Q: What does optB88-vdW give for CdAgLaAs<sub>2</sub> [P3m1]?
A: The harmonic mean of the directional hole effective masses is 0.096 mₑ.

Q: What does GGA-PBEsol give for monoclinic RbCN [Cc]?
A: The harmonic mean of the directional hole effective masses is 2.087 mₑ, the Hill shear modulus is 2.15 GPa, the Hill-averaged Young's modulus is 5.99 GPa, the highest phonon frequency at q = 0 for the cell used in the calculation is 2117 cm-1, the polycrystalline Poisson's ratio ν (Hill average) is 0.395 and the longitudinal wave speed c<sub>L</sub> in a polycrystal is 2.283 km s⁻¹.

Task: estimate the BLYP result for Rb2PdF6 [P-3m1] (remark: doubtful).
Answer: harmonic mean of the directional hole effective masses 6.597 mₑ

Q: What does LMBJ give for CaPdO3 [C2/m] (remark: doubtful)?
A: The harmonic mean of the directional hole effective masses is 3.164 mₑ.

Q: What does GGA-PBEsol give for YSc2InN4 [P4/mmm] (remark: doubtful)?
A: The harmonic mean of the directional hole effective masses is 0.544 mₑ.

Q: What does GGA-PBEsol give for Al<sub>6</sub>NP<sub>4</sub>As [P3m1] (remark: doubtful: the gap is so narrow that the bands may be inverted)?
A: The harmonic mean of the directional hole effective masses is 0.328 mₑ.

Q: What does HISS give for gadolinium orthogallate (GdGaO<sub>3</sub>) [C2/m] (remark: doubtful)?
A: The harmonic mean of the directional hole effective masses is 2.300 mₑ.

Q: What does GLLB-SC give for PCl3 [P63] (remark: doubtful)?
A: The harmonic mean of the directional hole effective masses is 9.142 mₑ.

Q: What does r²SCAN give for SnSi7C8 [R3m]?
A: The harmonic mean of the directional hole effective masses is 0.603 mₑ.

Q: What does LDA give for Al<sub>2</sub>Ge<sub>2</sub>O<sub>7</sub> [C2/m] (remark: doubtful)?
A: The harmonic mean of the directional hole effective masses is 1.767 mₑ.

Q: What does OFR2 give for RbSbTe2 [R3m]?
A: The harmonic mean of the directional hole effective masses is 1.017 mₑ.

Q: What does r²SCAN give for Zn<sub>3</sub>CdSe<sub>3</sub>Te [R3m]?
A: The harmonic mean of the directional hole effective masses is 0.278 mₑ.

Task: estimate the GGA-PBEsol result for Al<sub>4</sub>GaAs<sub>5</sub> [I-4m2].
Answer: harmonic mean of the directional hole effective masses 0.203 mₑ, Hill shear modulus 40.21 GPa, Hill-averaged Young's modulus 101.6 GPa, polycrystalline Poisson's ratio ν (Hill average) 0.264 and empirical Vickers hardness estimate 6.072 GPa

Q: What does r²SCAN give for Zn<sub>2</sub>HgCd<sub>5</sub>Se<sub>8</sub> [P3m1]?
A: The harmonic mean of the directional hole effective masses is 0.271 mₑ.

Q: What does r²SCAN give for ZnMg<sub>3</sub>Hg<sub>3</sub>Se<sub>7</sub> [R3]?
A: The harmonic mean of the directional hole effective masses is 0.322 mₑ, the highest phonon frequency at q = 0 for the cell used in the calculation is 285.2 cm-1 and the E<sub>mix</sub> (ref. Hg<sub>3</sub>Zn<sub>4</sub>Se<sub>7</sub> and Hg<sub>3</sub>Mg<sub>4</sub>Se<sub>7</sub>, both R3) is 1.893 meV atom⁻¹.

Q: What does HSE06 give for CrIn2SbO8 [Cmmm]?
A: The harmonic mean of the directional hole effective masses is 1.794 mₑ and the maximum spin magnetic moment on a single atom is 1.080 μB.

Task: estimate the SG4 result for Zn<sub>4</sub>BeS<sub>2</sub>Se<sub>3</sub> [R3m].
Answer: harmonic mean of the directional hole effective masses 0.334 mₑ

Q: What does GGA-PBEsol give for Fr4BiAsSb4 [Fmm2] (remark: doubtful: the gap is so narrow that the bands may be inverted)?
A: The harmonic mean of the directional hole effective masses is 0.385 mₑ.

Q: What does r²SCAN give for HgMgSiGeP<sub>4</sub> [I-4]?
A: The harmonic mean of the directional hole effective masses is 0.300 mₑ, the highest phonon frequency at q = 0 for the cell used in the calculation is 470.3 cm-1 and the E<sub>mix</sub> (ref. MgHgSi<sub>2</sub>P<sub>4</sub> and MgHgGe<sub>2</sub>P<sub>4</sub>, both I-4) is -0.517 meV atom⁻¹.

Task: estimate the GGA-PBEsol result for LiIn2NbO6 [R3].
Answer: harmonic mean of the directional hole effective masses 2.148 mₑ, Hill shear modulus 45.32 GPa, Hill-averaged Young's modulus 116.3 GPa, C11 199.8 GPa and C12 89.57 GPa

Q: What does r2SCAN+D3(BJ) give for SiAsS [P-1]?
A: The harmonic mean of the directional hole effective masses is 1.282 mₑ.

Q: What does AK13 give for TlMgCsF<sub>4</sub> [I4mm]?
A: The harmonic mean of the directional hole effective masses is 1.522 mₑ.

Q: What does GGA-PBEsol give for CdZn3SeTeS2 [#25] (remark: doubtful)?
A: The harmonic mean of the directional hole effective masses is 0.247 mₑ.

Q: What does GGA-PBEsol give for AlInY<sub>2</sub>S<sub>6</sub> [R3]?
A: The harmonic mean of the directional hole effective masses is 0.497 mₑ, the Hill shear modulus is 21.91 GPa, the Hill-averaged Young's modulus is 59.89 GPa, the C11 is 121.4 GPa and the C12 is 77.32 GPa.

Task: estimate the LDA result for AcCsO<sub>2</sub> [P6<sub>3</sub>/mmc].
Answer: harmonic mean of the directional hole effective masses 1.812 mₑ, Hill shear modulus 26.70 GPa, Hill-averaged Young's modulus 71.08 GPa, C11 144.9 GPa and C12 61.56 GPa

Q: What does GGA-PBEsol give for In2GaAl3Sb6 [P-4m2]?
A: The harmonic mean of the directional hole effective masses is 0.084 mₑ, the Hill shear modulus is 26.13 GPa, the Hill-averaged Young's modulus is 66.70 GPa, the C11 is 89.84 GPa and the C12 is 21.98 GPa.

Task: estimate the rVV10 result for BaSI [Immm].
Answer: harmonic mean of the directional hole effective masses 2.895 mₑ

Task: estimate the r2SCAN+D4 result for KCsTe [R-3m] (remark: doubtful).
Answer: harmonic mean of the directional hole effective masses 4.734 mₑ

Q: What does r²SCAN give for Ba3SrZn2P2Sb2 [Pm]?
A: The harmonic mean of the directional hole effective masses is 0.225 mₑ.

Q: What does r²SCAN give for InAl<sub>4</sub>As<sub>3</sub>Bi<sub>2</sub> [Imm2]?
A: The harmonic mean of the directional hole effective masses is 0.114 mₑ, the Hill shear modulus is 32.86 GPa, the Hill-averaged Young's modulus is 82.96 GPa, the polycrystalline Poisson's ratio ν (Hill average) is 0.262 and the longitudinal wave speed c<sub>L</sub> in a polycrystal is 4.408 km s⁻¹.

Q: What does TASK give for Na<sub>2</sub>KP [Fm-3m]?
A: The harmonic mean of the directional hole effective masses is 0.643 mₑ.

Task: estimate the PBEsol+D3 result for Al<sub>4</sub>P<sub>2</sub>AsSb [I-4].
Answer: harmonic mean of the directional hole effective masses 0.276 mₑ